Calculated properties

[r2SCAN] diamond cubic Si, N-Te pair (N_Si–Te_Si), charge +1, C3v symmetry, local vibrational mode: the only one, 2-fold degenerate: Δω_harm (¹⁴N → ¹⁵N at the defect N) = -17.7 cm^-1
[r2SCAN] alpha-Al2O3 in R-3c, Y on Al's site next to interstitial H, charge -1, C3 symmetry, local vibrational mode: the 2nd highest of 2, a bend or wag of H across its bonds to Al and Y, 2-fold degenerate: deuterium isotopic shift Δν in the harmonic approximation (D substituted for the defect H) = -306.2 cm^-1, ν(H)/ν(D) (harmonic, H → D at the defect) = 1.337
[r2SCAN] 4H-SiC, B-F pair (B_Si–F_i), 4H polytype, charge 0, Cs symmetry, local vibrational mode: the 4th highest of 4, in a phonon gap (remark: its lab check passed, but had no case like this; the structure may be metastable in r2SCAN): ¹¹B→¹⁰B isotope shift of the harmonic frequency for the defect's B atom = 8.5 cm^-1
[r2SCAN] hexagonal GaN, Li-Sn pair (Li_Ga–Sn_Ga), charge 0, C1 symmetry, local vibrational mode: the 4th highest of 5, in a phonon gap (remark: its lab check passed, but had no case like this): harmonic isotope shift for ⁷Li → ⁶Li substitution at the defect Li site = 8.1 cm^-1, Δω_harm (¹⁴N → ¹⁵N at an N site 1.99 Å from the defect Li) = -3.2 cm^-1
[r2SCAN] monoclinic HfO2 in P21/c, C on O's site next to Nb on Hf's site, charge +3, at a 3-fold site of O, C1 symmetry, local vibrational mode: the only one (remark: its lab check passed, but had no case like this; the structure may be metastable in r2SCAN): harmonic isotope shift ν(¹³C) − ν(¹²C) for substitution of the defect C atom = -28.7 cm^-1
[r2SCAN] quartz (SiO2) in P3221, B-P pair (B_Si–P_Si), charge 0, C1 symmetry, local vibrational mode: the 2nd highest of 6 (remark: its lab check passed, but had no case like this): ¹¹B→¹⁰B isotope shift of the harmonic frequency for the defect's B atom = 32.2 cm^-1